Relaxed structures from a DFT study of these cases:
- Mo(CO)6 adsorbed on a full inhibitor layer of (dimethylamino)dimethyl(octyl)silane (bound by SiMe2(nOct)(NMe2) → SiC12H28N* + ½ H2; 1.1 per nm²) on bare TiN(100)
- the reaction Mo(CO)6 → Mo(CO)5* + CO* at a full inhibitor layer of (dimethylamino)dimethyl(octyl)silane (bound by SiMe2(nOct)(NMe2) → SiC12H28N* + ½ H2; 1.1 per nm²) on bare TiN(100)
- Mo(CO)6 adsorbed on a full inhibitor layer of (dimethylamino)dimethyl(octyl)silane (bound by SiMe2(nOct)(NMe2) → SiC12H28N* + ½ H2; 1.1 per nm²), less one molecule per cell, on bare TiN(100)

They can include metastable forms and reference structures, such as a clean host or a free molecule. Learned potentials proposed many of the starting structures, and made any amorphous part.

A slab (C30H56MoN82O6Si2Ti80), relaxed in r2SCAN+rVV10 with the first 80 atoms held:
257
Lattice="13.3585 0 0 0 13.3585 0 0 0 30" pbc="T T F"
N 0 0 6
N 6.679 0 6
Ti 4.676 0.668 6
Ti 11.355 0.668 6
N 2.672 1.336 6
N 9.351 1.336 6
Ti 0.668 2.004 6
Ti 7.347 2.004 6
N 5.343 2.672 6
N 12.023 2.672 6
Ti 3.34 3.34 6
Ti 10.019 3.34 6
N 1.336 4.008 6
N 8.015 4.008 6
Ti 6.011 4.676 6
Ti 12.691 4.676 6
N 4.008 5.343 6
N 10.687 5.343 6
Ti 2.004 6.011 6
Ti 8.683 6.011 6
N 0 6.679 6
N 6.679 6.679 6
Ti 4.676 7.347 6
Ti 11.355 7.347 6
N 2.672 8.015 6
N 9.351 8.015 6
Ti 0.668 8.683 6
Ti 7.347 8.683 6
N 5.343 9.351 6
N 12.023 9.351 6
Ti 3.34 10.019 6
Ti 10.019 10.019 6
N 1.336 10.687 6
N 8.015 10.687 6
Ti 6.011 11.355 6
Ti 12.691 11.355 6
N 4.008 12.023 6
N 10.687 12.023 6
Ti 2.004 12.691 6
Ti 8.683 12.691 6
Ti 0 0 8.112
Ti 6.679 0 8.112
N 4.676 0.668 8.112
N 11.355 0.668 8.112
Ti 2.672 1.336 8.112
Ti 9.351 1.336 8.112
N 0.668 2.004 8.112
N 7.347 2.004 8.112
Ti 5.343 2.672 8.112
Ti 12.023 2.672 8.112
N 3.34 3.34 8.112
N 10.019 3.34 8.112
Ti 1.336 4.008 8.112
Ti 8.015 4.008 8.112
N 6.011 4.676 8.112
N 12.691 4.676 8.112
Ti 4.008 5.343 8.112
Ti 10.687 5.343 8.112
N 2.004 6.011 8.112
N 8.683 6.011 8.112
Ti 0 6.679 8.112
Ti 6.679 6.679 8.112
N 4.676 7.347 8.112
N 11.355 7.347 8.112
Ti 2.672 8.015 8.112
Ti 9.351 8.015 8.112
N 0.668 8.683 8.112
N 7.347 8.683 8.112
Ti 5.343 9.351 8.112
Ti 12.023 9.351 8.112
N 3.34 10.019 8.112
N 10.019 10.019 8.112
Ti 1.336 10.687 8.112
Ti 8.015 10.687 8.112
N 6.011 11.355 8.112
N 12.691 11.355 8.112
Ti 4.008 12.023 8.112
Ti 10.687 12.023 8.112
N 2.004 12.691 8.112
N 8.683 12.691 8.112
N -0.001 -0.001 10.241
N 6.684 0 10.233
Ti 11.347 0.636 10.244
Ti 4.671 0.683 10.23
N 2.676 1.341 10.236
Ti 0.674 1.997 10.222
Ti 7.369 2.032 10.22
N 5.353 2.668 10.246
N 12.018 2.67 10.242
Ti 3.362 3.341 10.231
Ti 9.993 3.331 10.24
N 1.339 4.01 10.233
Ti 6.027 4.651 10.22
Ti 12.683 4.69 10.218
N 4.015 5.348 10.235
N 10.684 5.341 10.244
Ti 2.003 6.022 10.223
Ti 8.679 5.974 10.233
N 0 6.684 10.232
N 6.683 6.679 10.234
Ti 4.677 7.36 10.239
Ti 11.361 7.358 10.229
N 2.672 8.02 10.241
N 9.351 8.015 10.245
Ti 0.657 8.683 10.233
Ti 7.346 8.713 10.21
N 12.016 9.357 10.247
Ti 3.362 10.013 10.236
Ti 10.013 10.052 10.249
N 1.332 10.689 10.237
Ti 6.021 11.329 10.217
Ti 12.66 11.365 10.245
N 4.012 12.025 10.231
Ti 2.001 12.696 10.217
Ti 8.702 12.655 10.242
N 9.353 1.324 10.257
N 8.014 4.006 10.261
N 5.346 9.347 10.251
N 8.014 10.685 10.254
N 10.684 12.025 10.291
Ti 2.687 1.354 12.239
Ti 12.029 2.675 12.226
Ti 1.334 4.011 12.212
Ti 4 5.349 12.24
Ti 0.008 6.683 12.242
Ti 6.682 6.679 12.214
Ti 9.364 8.007 12.225
Ti 1.338 10.682 12.215
Ti 3.993 12.031 12.238
Ti 6.675 13.354 12.204
Ti 0.041 0.013 12.274
N 11.407 0.707 12.312
Ti 9.352 1.355 12.345
N 7.362 1.979 12.283
Ti 5.356 2.669 12.343
N 5.99 4.699 12.298
Ti 10.683 5.334 12.252
Ti 2.676 8.02 12.251
N 7.36 8.655 12.277
Ti 12.022 9.347 12.298
N 5.984 11.376 12.294
N 2.016 12.692 12.346
N 8.615 12.664 12.305
N 4.681 0.671 12.377
N 0.679 2.027 12.357
N 3.346 3.348 12.373
N 10.022 3.341 12.411
N 12.701 4.675 12.354
N 2.004 6.013 12.369
N 8.675 6.011 12.407
N 4.683 7.348 12.387
N 11.353 7.34 12.358
N 0.675 8.69 12.357
Ti 5.34 9.357 12.354
N 3.338 10.022 12.383
N 9.997 10.001 12.404
N 12.717 11.355 12.361
Ti 7.988 3.992 12.474
Ti 7.988 10.65 12.464
Ti 10.655 12.053 12.531
C 10.151 13.109 14.343
O 9.549 0.824 14.42
H 7.239 1.078 14.466
H 4.869 5.516 14.53
H 11.28 5.906 14.529
H 7.223 7.803 14.51
C 7.237 10.393 14.549
H 3.105 11.508 14.53
H 4.727 12.285 14.517
O 0.356 0.137 14.597
N 5.981 2.775 14.59
C 7.196 3.697 14.572
H 3.141 5.045 14.631
H 0.002 7.342 14.551
O 12.007 9.347 14.586
N 5.991 9.513 14.626
H 2.471 2.524 14.724
H 2.97 7.558 14.721
H 1.983 9.032 14.755
H 3.596 1.19 14.899
H 6.894 4.689 14.935
H 0.884 5.847 14.944
H 6.979 11.406 14.888
H 5.592 0.74 15.073
C 6.418 1.45 15.083
H 12.152 4.474 15.079
H 5.551 7.483 15.051
C 6.39 8.177 15.115
C 11.72 10.367 15.096
C 4.003 11.72 15.118
C 4.103 5.041 15.156
C 12.845 12.96 15.167
H 7.916 3.302 15.3
H 7.959 10.004 15.275
C 3.199 2.075 15.414
C 11.591 5.348 15.431
C 0.376 6.717 15.38
C 2.46 8.274 15.388
H 9.035 6.462 15.46
Si 4.624 3.305 15.634
H 9.859 4.109 15.583
Si 4.799 10.171 15.798
H 3.698 12.381 15.934
H 3.986 5.682 16.033
H 6.82 1.515 16.102
Mo 11.328 12.06 16.069
C 10.34 4.895 16.173
C 12.537 6.257 16.208
C 1.372 7.547 16.186
H 6.755 8.208 16.151
C 3.487 8.924 16.32
H 0.755 2.92 16.391
C 9.343 6.022 16.415
H 1.899 0.734 16.508
H 12.003 7.143 16.569
C 2.462 1.654 16.691
H 0.819 8.301 16.761
H 8.445 5.653 16.914
H 1.851 6.896 16.929
H 3.995 8.14 16.897
C 10.807 0.493 16.955
H 9.762 6.819 17.033
C 9.714 11.149 16.994
H 10.623 4.43 17.121
H 12.896 5.724 17.097
H 2.928 9.494 17.079
C 1.491 2.721 17.183
H 2.026 3.669 17.343
H 6.326 11.493 17.257
O 10.486 1.509 17.372
C 5.201 3.351 17.414
C 5.657 10.642 17.39
H 3.177 1.42 17.488
H 6.091 3.98 17.5
O 8.907 10.615 17.608
C 12.492 11.496 17.59
H 5.45 2.367 17.813
H 6.249 9.831 17.816
H 4.428 3.78 18.057
H 4.901 10.922 18.129
H 12.454 3.64 18.201
H 0.206 1.399 18.287
O 13.217 11.189 18.432
C 0.768 2.325 18.463
C 13.184 3.401 18.983
H 1.509 2.087 19.237
H 0.394 4.324 19.165
H 11.034 5.267 19.182
H 9.937 3.962 19.631
H 11.777 2.165 20.033
C 10.599 4.735 20.03
C 12.458 2.994 20.26
H 9.986 5.451 20.582
C 11.675 4.126 20.922
H 13.19 2.604 20.974
H 12.374 4.91 21.234
H 11.214 3.746 21.838

A slab (C30H56MoN82O6Si2Ti80), relaxed in r2SCAN+rVV10 with the first 80 atoms held:
257
Lattice="13.3585 0 0 0 13.3585 0 0 0 30" pbc="T T F"
N 0 0 6
N 6.679 0 6
Ti 4.676 0.668 6
Ti 11.355 0.668 6
N 2.672 1.336 6
N 9.351 1.336 6
Ti 0.668 2.004 6
Ti 7.347 2.004 6
N 5.343 2.672 6
N 12.023 2.672 6
Ti 3.34 3.34 6
Ti 10.019 3.34 6
N 1.336 4.008 6
N 8.015 4.008 6
Ti 6.011 4.676 6
Ti 12.691 4.676 6
N 4.008 5.343 6
N 10.687 5.343 6
Ti 2.004 6.011 6
Ti 8.683 6.011 6
N 0 6.679 6
N 6.679 6.679 6
Ti 4.676 7.347 6
Ti 11.355 7.347 6
N 2.672 8.015 6
N 9.351 8.015 6
Ti 0.668 8.683 6
Ti 7.347 8.683 6
N 5.343 9.351 6
N 12.023 9.351 6
Ti 3.34 10.019 6
Ti 10.019 10.019 6
N 1.336 10.687 6
N 8.015 10.687 6
Ti 6.011 11.355 6
Ti 12.691 11.355 6
N 4.008 12.023 6
N 10.687 12.023 6
Ti 2.004 12.691 6
Ti 8.683 12.691 6
Ti 0 0 8.112
Ti 6.679 0 8.112
N 4.676 0.668 8.112
N 11.355 0.668 8.112
Ti 2.672 1.336 8.112
Ti 9.351 1.336 8.112
N 0.668 2.004 8.112
N 7.347 2.004 8.112
Ti 5.343 2.672 8.112
Ti 12.023 2.672 8.112
N 3.34 3.34 8.112
N 10.019 3.34 8.112
Ti 1.336 4.008 8.112
Ti 8.015 4.008 8.112
N 6.011 4.676 8.112
N 12.691 4.676 8.112
Ti 4.008 5.343 8.112
Ti 10.687 5.343 8.112
N 2.004 6.011 8.112
N 8.683 6.011 8.112
Ti 0 6.679 8.112
Ti 6.679 6.679 8.112
N 4.676 7.347 8.112
N 11.355 7.347 8.112
Ti 2.672 8.015 8.112
Ti 9.351 8.015 8.112
N 0.668 8.683 8.112
N 7.347 8.683 8.112
Ti 5.343 9.351 8.112
Ti 12.023 9.351 8.112
N 3.34 10.019 8.112
N 10.019 10.019 8.112
Ti 1.336 10.687 8.112
Ti 8.015 10.687 8.112
N 6.011 11.355 8.112
N 12.691 11.355 8.112
Ti 4.008 12.023 8.112
Ti 10.687 12.023 8.112
N 2.004 12.691 8.112
N 8.683 12.691 8.112
N 6.681 0.001 10.233
Ti 4.678 0.677 10.239
Ti 11.37 0.663 10.227
N 2.676 1.339 10.243
N 9.352 1.329 10.242
Ti 0.672 1.994 10.227
Ti 7.347 2.04 10.211
N 5.347 2.669 10.247
N 12.018 2.674 10.241
Ti 3.362 3.338 10.236
Ti 9.996 3.349 10.229
N 1.34 4.008 10.237
Ti 6.025 4.653 10.221
Ti 12.684 4.679 10.224
N 4.014 5.348 10.236
N 10.685 5.344 10.245
Ti 2.004 6.021 10.223
Ti 8.678 5.981 10.233
N 0.001 6.679 10.234
N 6.682 6.682 10.234
Ti 4.678 7.36 10.241
Ti 11.363 7.352 10.229
N 2.673 8.02 10.243
N 9.349 8.008 10.24
Ti 0.66 8.682 10.234
Ti 7.346 8.719 10.212
N 12.017 9.354 10.239
Ti 3.36 10.017 10.24
Ti 10.008 10.024 10.235
N 1.339 10.687 10.238
Ti 6.021 11.331 10.22
Ti 12.684 11.355 10.237
N 4.009 12.026 10.239
N 10.685 12.023 10.249
Ti 1.992 12.701 10.23
Ti 8.674 12.661 10.227
N -0.001 13.357 10.239
N 8.013 4.009 10.257
N 5.345 9.349 10.255
N 8.015 10.687 10.251
Ti 2.682 1.346 12.247
Ti 9.362 1.338 12.224
Ti 12.024 2.672 12.23
Ti 1.332 4.007 12.219
Ti 3.999 5.349 12.24
Ti 10.683 5.337 12.25
Ti 0.008 6.678 12.241
Ti 6.682 6.679 12.214
Ti 9.362 8.013 12.222
Ti 1.329 10.691 12.22
Ti 3.995 12.029 12.244
Ti 10.678 12.021 12.244
Ti 6.685 13.352 12.213
Ti 0.008 0.016 12.283
N 7.367 1.981 12.275
Ti 5.362 2.671 12.338
N 5.992 4.699 12.298
Ti 2.678 8.024 12.25
N 7.363 8.659 12.279
Ti 12.022 9.335 12.279
N 5.992 11.378 12.303
N 4.687 0.67 12.387
N 11.348 0.67 12.383
N 0.672 2.019 12.377
N 3.345 3.347 12.378
N 10.018 3.332 12.406
N 12.696 4.67 12.37
N 2.004 6.012 12.375
N 8.677 6.011 12.405
N 4.685 7.35 12.392
N 11.354 7.338 12.371
N 0.676 8.688 12.368
Ti 5.355 9.359 12.353
N 3.339 10.024 12.386
N 10.006 10.014 12.385
Ti 8.007 10.663 12.448
N 12.691 11.355 12.372
N 2.007 12.693 12.377
N 8.679 12.69 12.392
Ti 7.999 3.992 12.458
H 7.351 1.174 14.471
H 4.852 5.521 14.534
H 7.307 7.829 14.498
O 13.338 0.075 14.623
N 6.024 2.802 14.602
C 7.218 3.748 14.578
H 11.36 5.875 14.615
H 0.079 7.424 14.605
O 11.954 9.401 14.585
N 6.053 9.515 14.645
C 7.282 10.414 14.558
H 3.161 11.453 14.583
H 4.746 12.291 14.572
H 2.537 2.467 14.717
H 3.137 5.021 14.653
H 3.026 7.598 14.761
H 2.088 9.097 14.84
H 6.984 11.43 14.848
H 3.676 1.152 14.946
H 6.884 4.748 14.884
H 5.715 0.74 15.027
H 0.908 5.912 15.014
H 5.641 7.474 15.036
C 6.503 1.493 15.081
C 6.47 8.18 15.111
C 4.104 5.033 15.169
C 4.048 11.697 15.176
H 12.19 4.506 15.339
H 9.046 6.414 15.276
H 7.998 10.079 15.325
C 3.261 2.045 15.429
H 7.92 3.41 15.353
C 0.429 6.801 15.444
C 11.845 10.234 15.386
C 12.729 12.867 15.432
C 2.548 8.311 15.454
Si 4.659 3.306 15.642
C 11.642 5.424 15.581
O 8.933 12.953 15.707
Si 4.892 10.168 15.84
H 9.917 4.197 15.932
H 3.987 5.673 16.049
H 3.719 12.341 15.997
C 9.911 12.448 16.018
H 6.87 1.547 16.114
H 6.835 8.194 16.149
C 1.451 7.599 16.25
C 9.346 6.227 16.312
C 12.586 6.389 16.287
H 0.766 2.871 16.445
C 10.369 5.098 16.357
C 3.606 8.908 16.386
H 1.931 0.751 16.553
H 12.044 7.291 16.596
C 2.518 1.663 16.713
H 9.744 7.158 16.724
H 0.921 8.356 16.843
Mo 11.695 11.725 16.753
H 8.445 5.974 16.876
H 4.129 8.095 16.907
H 1.921 6.929 16.982
C 1.577 2.768 17.18
H 2.102 3.734 17.177
H 12.943 5.916 17.209
H 3.079 9.446 17.187
H 6.451 11.519 17.24
C 5.232 3.361 17.425
H 10.626 4.86 17.395
C 5.803 10.656 17.404
H 3.23 1.428 17.512
H 6.105 4.013 17.513
C 0.125 11.213 17.623
H 5.506 2.382 17.822
H 6.424 9.849 17.8
C 10.668 10.424 17.99
H 4.448 3.768 18.069
O 1.132 10.978 18.117
C 11.475 13.246 18.134
H 12.426 3.417 18.228
H 5.078 10.922 18.178
H 0.578 1.51 18.613
C 0.99 2.525 18.564
O 10.11 9.677 18.653
H 0.299 4.542 18.772
O 11.289 0.723 18.895
C 13.265 3.53 18.928
H 1.795 2.561 19.308
H 11.892 5.959 19.387
H 10.688 3.851 19.983
C 12.753 3.396 20.357
C 11.674 5.715 20.428
H 12.544 2.342 20.564
C 11.493 4.215 20.633
H 10.773 6.264 20.708
H 12.498 6.096 21.037
H 0.187 3.697 21.053
H 11.164 4.027 21.659

A slab (C24H56N82Si2Ti80), relaxed in r2SCAN+rVV10 with the first 80 atoms held:
244
Lattice="13.3585 0 0 0 13.3585 0 0 0 25" pbc="T T F"
N 0 0 6
N 6.679 0 6
Ti 4.676 0.668 6
Ti 11.355 0.668 6
N 2.672 1.336 6
N 9.351 1.336 6
Ti 0.668 2.004 6
Ti 7.347 2.004 6
N 5.343 2.672 6
N 12.023 2.672 6
Ti 3.34 3.34 6
Ti 10.019 3.34 6
N 1.336 4.008 6
N 8.015 4.008 6
Ti 6.011 4.676 6
Ti 12.691 4.676 6
N 4.008 5.343 6
N 10.687 5.343 6
Ti 2.004 6.011 6
Ti 8.683 6.011 6
N 0 6.679 6
N 6.679 6.679 6
Ti 4.676 7.347 6
Ti 11.355 7.347 6
N 2.672 8.015 6
N 9.351 8.015 6
Ti 0.668 8.683 6
Ti 7.347 8.683 6
N 5.343 9.351 6
N 12.023 9.351 6
Ti 3.34 10.019 6
Ti 10.019 10.019 6
N 1.336 10.687 6
N 8.015 10.687 6
Ti 6.011 11.355 6
Ti 12.691 11.355 6
N 4.008 12.023 6
N 10.687 12.023 6
Ti 2.004 12.691 6
Ti 8.683 12.691 6
Ti 0 0 8.112
Ti 6.679 0 8.112
N 4.676 0.668 8.112
N 11.355 0.668 8.112
Ti 2.672 1.336 8.112
Ti 9.351 1.336 8.112
N 0.668 2.004 8.112
N 7.347 2.004 8.112
Ti 5.343 2.672 8.112
Ti 12.023 2.672 8.112
N 3.34 3.34 8.112
N 10.019 3.34 8.112
Ti 1.336 4.008 8.112
Ti 8.015 4.008 8.112
N 6.011 4.676 8.112
N 12.691 4.676 8.112
Ti 4.008 5.343 8.112
Ti 10.687 5.343 8.112
N 2.004 6.011 8.112
N 8.683 6.011 8.112
Ti 0 6.679 8.112
Ti 6.679 6.679 8.112
N 4.676 7.347 8.112
N 11.355 7.347 8.112
Ti 2.672 8.015 8.112
Ti 9.351 8.015 8.112
N 0.668 8.683 8.112
N 7.347 8.683 8.112
Ti 5.343 9.351 8.112
Ti 12.023 9.351 8.112
N 3.34 10.019 8.112
N 10.019 10.019 8.112
Ti 1.336 10.687 8.112
Ti 8.015 10.687 8.112
N 6.011 11.355 8.112
N 12.691 11.355 8.112
Ti 4.008 12.023 8.112
Ti 10.687 12.023 8.112
N 2.004 12.691 8.112
N 8.683 12.691 8.112
N 6.681 0.003 10.235
Ti 4.679 0.678 10.242
Ti 11.357 0.667 10.223
N 2.676 1.338 10.243
N 9.349 1.33 10.241
Ti 0.672 2.002 10.226
Ti 7.35 2.039 10.216
N 12.018 2.672 10.242
Ti 3.36 3.341 10.241
Ti 9.999 3.349 10.229
N 1.339 4.006 10.239
N 8.013 4.01 10.25
Ti 6.021 4.653 10.221
Ti 12.685 4.675 10.227
N 4.013 5.347 10.235
N 10.685 5.344 10.245
Ti 2.004 6.011 10.224
Ti 8.676 5.984 10.228
N 0 6.678 10.238
N 6.681 6.682 10.232
Ti 11.357 7.347 10.222
Ti 4.677 7.357 10.24
N 2.675 8.017 10.241
N 9.348 8.01 10.239
Ti 0.671 8.681 10.225
Ti 7.349 8.719 10.215
N 12.017 9.352 10.241
Ti 3.359 10.021 10.24
Ti 9.998 10.028 10.231
N 1.339 10.686 10.238
Ti 6.022 11.333 10.223
Ti 12.684 11.354 10.228
N 4.013 12.026 10.236
N 10.684 12.023 10.249
Ti 2.003 12.691 10.225
Ti 8.675 12.662 10.23
N 0 13.357 10.238
N 5.347 2.669 10.254
N 5.346 9.349 10.251
N 8.013 10.689 10.254
Ti 13.356 0 12.234
Ti 2.677 1.341 12.237
Ti 9.363 1.337 12.225
Ti 12.025 2.668 12.234
Ti 1.328 4.005 12.228
Ti 3.996 5.348 12.245
Ti 10.681 5.34 12.245
Ti 6.682 6.678 12.21
Ti 13.357 6.679 12.232
Ti 2.676 8.02 12.235
Ti 9.364 8.015 12.223
Ti 12.025 9.347 12.234
Ti 1.329 10.684 12.227
Ti 3.997 12.029 12.246
Ti 10.68 12.018 12.248
Ti 6.683 13.356 12.213
N 7.366 1.983 12.286
Ti 5.369 2.681 12.345
N 5.995 4.7 12.297
N 7.364 8.66 12.284
Ti 5.36 9.357 12.341
N 5.994 11.379 12.3
N 4.686 0.673 12.394
N 11.356 0.665 12.391
N 0.668 2.005 12.384
N 3.339 3.34 12.392
N 10.019 3.333 12.4
Ti 8.014 4 12.439
N 12.69 4.672 12.393
N 1.997 6.014 12.385
N 8.68 6.016 12.391
N 11.357 7.345 12.383
N 4.684 7.351 12.389
N 0.668 8.684 12.382
N 3.338 10.02 12.389
N 10.017 10.011 12.404
N 12.689 11.351 12.393
N 1.997 12.694 12.384
N 8.679 12.693 12.406
Ti 8.004 10.671 12.452
H 3.195 4.936 14.511
H 4.837 5.657 14.53
H 7.316 7.861 14.514
H 3.179 11.685 14.5
H 4.856 12.325 14.53
H 7.432 1.263 14.551
N 6.111 2.898 14.643
C 7.311 3.821 14.562
N 6.048 9.535 14.63
C 7.267 10.441 14.568
H 3.522 8.204 14.788
H 1.432 0.652 14.918
H 3.698 1.511 14.856
H 6.998 4.834 14.851
H 6.967 11.448 14.881
H 1.777 3.124 15.027
H 9.945 5.512 15.001
H 12.261 6.532 15.002
H 1.207 7.441 14.966
H 10.253 8.008 15.002
H 12.628 9.019 14.973
H 1.686 9.905 14.964
H 12.443 12.964 14.959
H 5.783 0.841 15.074
C 6.573 1.592 15.144
H 12.738 2.075 15.052
C 4.097 5.095 15.111
H 5.66 7.494 15.065
C 6.477 8.214 15.122
C 4.091 11.784 15.1
H 8.04 3.498 15.319
H 7.986 10.087 15.321
H 10.317 0.824 15.351
H 10.053 11.741 15.46
Si 4.822 3.485 15.725
C 3.404 8.809 15.7
Si 4.742 10.134 15.688
C 1.197 1.218 15.832
C 3.543 2.109 15.768
H 8.63 6.362 15.763
C 0.996 8.07 15.843
C 1.946 9.261 15.816
C 12.287 0.139 15.91
C 13.056 1.452 15.902
C 2.061 2.471 15.865
H 3.802 5.743 15.941
C 9.689 6.115 15.885
C 12.013 7.152 15.878
C 10.512 7.401 15.882
C 12.871 8.41 15.858
H 3.829 12.428 15.943
C 10.798 0.283 16.178
H 6.914 1.651 16.187
H 6.84 8.261 16.159
H 8.048 12.968 16.304
C 10.107 12.302 16.404
H 3.625 8.119 16.526
H 3.798 1.434 16.595
H 1.493 0.565 16.665
H 1.232 7.448 16.717
H 12.635 9.036 16.727
H 1.799 9.874 16.714
H 12.719 12.849 16.684
H 12.812 2.022 16.807
H 1.857 3.041 16.779
H 12.293 6.557 16.754
H 10.241 8.008 16.756
C 8.714 12.451 16.997
H 10.66 0.907 17.071
H 9.18 4.418 17.133
C 9.865 5.268 17.139
H 10.724 11.698 17.08
H 10.878 4.871 17.224
H 8.269 11.481 17.217
C 5.505 3.806 17.439
H 6.251 4.605 17.423
C 5.355 10.399 17.438
H 6.02 11.262 17.501
H 5.881 9.535 17.85
H 5.968 2.924 17.885
H 8.749 13.03 17.924
H 9.661 5.857 18.038
H 4.696 4.123 18.104
H 4.496 10.597 18.086
